RPBE gives the (0001) surface of Hf3Al3C5 (space group P63/mmc) (remark: on the Al side of (0001), C next to Al and C, O to Al) an activation barrier Ea for CO(ads) dissociation calculated with the RPBE functional of 1.13 eV, an ETS for CO dissociation in RPBE of -0.32 eV and a RPBE energy of CO fragments coadsorbed on neighboring sites of -1.52 eV.